First-principles data

crystal	symmetry	system	functional	remark	formation energy at the VBM for charge state -1 [eV]	midgap formation energy [eV]
luzonite Ga0.75Al0.25As	P-43m, no. 215	Be incorporated on the Al sublattice (Be_Al), chemically ordered alloy, growth conditions giving the lowest formation energy, Δμ(Be) = -0.1 eV, Δμ(Al) = -0.94 eV with respect to elemental Be and Al	r2SCAN with HSE06 band edges	not checked against measurements	0.63	-0.21